Computed values

Q: What does HSE06 ΔSCF on r2SCAN geometries give for a Zn atom (with a share of the trapped electrons; neighbours O at 1.88, 1.97 and 2.13 Å; nearest metal In at 2.50 Å; 1.91 Å from the defect) at an O vacancy with one H 3.4 Å away (charge -1; as H on metal; the missing O was bonded to 4 Zn; the metals nearest to the vacant site are In at 1.8 Å, Zn at 1.9 Å, Zn at 1.9 Å, Zn at 2.7 Å and Zn at 3.1 Å) in amorphous In-Zn oxide (In:Zn = 1:3) (remark: not checked against measurements; a learned potential made the glass; it may ionize in a larger cell; metals trap two of the electrons, and in HSE06 such forms are almost never as stable as charge +1; without the cell's charged background, about 0.2 eV higher per unit of positive charge)?
A: The Zn 2p core-level binding energy shift relative to the Zn average in the defect-free film is 0.06 eV.

Q: What does r2SCAN ΔSCF give for a Zn atom (neighbours O at 1.98, 2.02 and 2.04 Å; H at 1.67 Å; nearest metal Zn at 2.86 Å; 1.67 Å from the defect) at an O vacancy holding one H (charge -1; as H on metal; the missing O was bonded to 1 Ga and 3 Zn; nearest metals Zn at 1.5 Å, Ga at 1.7 Å, Zn at 2.0 Å, Zn at 2.3 Å and Ga at 3.4 Å) in amorphous mixed oxide of indium, gallium and zinc in the atomic proportions 1:3:6 (remark: not checked against measurements; a learned potential made the glass; metals trap two of the electrons, and in HSE06 such forms are almost never as stable as charge +1; without the cell's charged background, about 0.2 eV higher per unit of positive charge)?
A: The Zn 2p core-level binding energy shift relative to the Zn average in the defect-free film is 0.46 eV.